At the PBEsol on rescaled r2SCAN geometries level, gold [Fm-3m] (remark: not checked against measurements) shows a bulk Sharvin conductance per unit area in the [001] direction at 300 K of 0.883 ×10¹⁵ S/m².

According to r2SCAN, ruthenium monosilicide [Pm-3m] (remark: not checked against measurements) has a bulk Sharvin conductance per unit area in the [001] direction at 300 K of 0.433 ×10¹⁵ S/m².